* orthorhombic La3Ni2In7 (Cmmm, orthorhombic): anisotropic Eliashberg theory in r²SCAN Tc (anisotropic Eliashberg, r2SCAN, any SOC correction included) 1.5 K
* Sc2Mg3Ni2 (Cmmm): anisotropic Eliashberg theory in r²SCAN Tc (anisotropic Eliashberg, r2SCAN, any SOC correction included) 0.1 K
* monoclinic V8Mo4Cr (C2/m, monoclinic): anisotropic Eliashberg theory in r²SCAN Tc (anisotropic Eliashberg, r2SCAN, any SOC correction included) 4.3 K
* orthorhombic La3RuAg (Pnma, orthorhombic): anisotropic Eliashberg theory in r²SCAN Tc (anisotropic Eliashberg, r2SCAN, any SOC correction included) 2.6 K